First-principles data

Task: estimate the DFT-HSE06 result for Sr2Ca2Sb2Se (space group I4/mmm).
Answer: calculated smallest direct gap 1.586 eV and directional harmonic mean hole mass ⟨1/mh*⟩⁻¹ 0.331 m0

Q: What does DFT-r2SCAN give for Cs2BaPb2Te4 (space group C2/m) (strained +2.4% in shear between [001] and [010])?
A: The calculated smallest direct gap is 1.151 eV.

Task: estimate the DFT-HSE06 result for NiZnC4N4 (space group P42/mcm) (at 3 GPa).
Answer: calculated smallest direct gap 4.871 eV

Q: What does PBE0@PBE give for SrCaHf2O6 (space group P4/mmm)?
A: The calculated smallest direct gap is 6.613 eV.